Q: What does PET-MAD-S 1.6 (machine-learned potential) give for BaScAs [P4/nmm, No. 129] (remark: without LO-TO splitting)?
A: The highest zone-center phonon is 282 cm-1.

Task: estimate the PET-OMat-S (machine-learned potential) result for Hg₃Zn₃Se₃STe₂ [Cm, No. 8].
Answer: transverse speed of sound in a polycrystal 1.663 km/s and elastic Debye temperature 181.7 K